| Formula | Space group | Method | Result |
|---|---|---|---|
| C3H8CoN2O6 | P212121 | r2SCAN+U+rVV10 | avg. spin mag. moment per Co (own + induced) 3 μB |
| TaNiLaSrO₆ | Cm | r2SCAN+U shifted to the HSE06 gap | energy at which direct absorption first reaches 1 per micrometre 4.51 eV; calculated offset of the absorption onset above the band gap 0.57 eV; energy at which direct absorption first reaches 10 per micrometre 5.24 eV; absorption coefficient at 589 nm from direct transitions 0.00 per μm; limiting efficiency of a 0.5-micrometre-thick solar cell based on the direct absorption spectrum 0.0 % |
| Bi$_2$AlGa | R3m | r2SCAN+rVV10 | Al quadrupolar coupling constant C$_Q$ (absolute value) 0.186 MHz; Al NQR frequency ν$_{NQR}$ (highest line) 0.056 MHz |
| Pd$_5$TiP | P4/mmm | r2SCAN | g(E$_F$) 0.49 per eV per atom |
| In$_9$Mg$_2$Ca | P4/mmm | r2SCAN | In 5s orbital occupancy per atom 1.3; centroid of the occupied In 5s PDOS (E$_F$ = 0) -5.02 eV; In 5p orbital occupancy per atom 2.1; centroid of the occupied In 5p PDOS (E$_F$ = 0) -3.24 eV |
| Bi2GaO5 | C2/c | r2SCAN | mean Bader charge on bismuth atoms 2.11 e; mean Bader charge on gallium atoms 1.93 e; mean Bader charge on oxygen atoms -1.23 e |
| Pt$_2$Ag$_2$O$_7$ | Fd$\bar{3}$m | r2SCAN | d(log moment)/d(log volume) 1.62; B 183 GPa |
| Cu3Au2 | C2/m | r2SCAN | C$_{46}$ -6.2 GPa |
| Ba2Ag3Au4In | P-4m2 | r2SCAN | Drude plasma frequency 4.15 eV; root mean square (RMS) electron velocity on the Fermi surface 7.35 ×10⁵ m/s; bulk resistivity × electron mean free path 21.7 ×10⁻¹⁶ Ω m²; minimum plasma energy ħω_p 2.75 eV; maximum plasma energy ħω_p 4.69 eV; ρλ along the most favorable axis 17.3 ×10⁻¹⁶ Ω m² |
| Sr2PdAuGa4 | Amm2 | r2SCAN | Drude plasma frequency 4.40 eV; root mean square (RMS) electron velocity on the Fermi surface 6.37 ×10⁵ m/s; bulk resistivity × electron mean free path 17.2 ×10⁻¹⁶ Ω m²; minimum plasma energy ħω_p 3.69 eV; maximum plasma energy ħω_p 5.16 eV; ρλ along the most favorable axis 13.2 ×10⁻¹⁶ Ω m² |
| Ca$_3$Sr$_5$Si$_4$ | Pm | r2SCAN + spin-orbit coupling | band gap E$_g$ including spin-orbit coupling (r2SCAN) 0.67 eV |
| VBaF$_6$ | P$\bar{1}$ | HSE06 | calculated smallest direct gap 3.35 eV |
| USrKCl$_6$ | P$\bar{3}$1c | r2SCAN+U shifted to the HSE06 gap | energy at which direct absorption first reaches 1 per micrometre 3.34 eV; calculated offset of the absorption onset above the band gap 0.00 eV; energy at which direct absorption first reaches 10 per micrometre 3.65 eV; absorption coefficient at 589 nm from direct transitions 0.00 per μm; limiting efficiency of a 0.5-micrometre-thick solar cell based on the direct absorption spectrum 1.7 % |
| CrAuO$_2$ | R$\bar{3}$m | r2SCAN+U | Néel temperature 48 K; T$_{MFA}$ 66 K; Curie-Weiss temperature θ$_{CW}$ 34 K; magnon band width 16 meV; maximum magnon velocity v$_{max}$ 2.5 km s⁻¹; lowest spin-wave speed c$_{min}$ 1.5 km s⁻¹ |
| Na3Sc2PaS6 | C2/m | r2SCAN | N_3d(E$_F$) of Sc in states/(eV·Sc atom) 1.17; N_6d(E$_F$) of Pa in states/(eV·Pa atom) 0.42; N_5f(E$_F$) of Pa in states/(eV·Pa atom) 1.75; N_3p(E$_F$) of S in states/(eV·S atom) 0.046 |
| CaAgScS3 | P21/m | r2SCAN | ΔE(VB1–VB2) 0.66 eV |